First-principles data

We ran PET-OMat-S (machine-learned potential) on CeYCu2Zn2P4 (Pc) ((2,2) superlattice) and found that its mean atomic volume is 18.2 A^3/atom.

We ran r2SCAN+rVV10 on HfTiBC (Pc) ((2,2) superlattice) and found that its density of electronic states g(E) within roughly 0.4 eV on either side of the Fermi level is 0.283 states/eV per atom.